| crystal | symmetry | functional | remark | E_mix (ref. Sc4Sb3Te and Y4Sb3Te, both Cmmm) [meV/atom] |
|---|---|---|---|---|
| Y2Sc2Sb3Te | Cmmm | HSE06 hybrid DFT | doubtful: it includes the strain energy of another functional's geometry | 35.67 |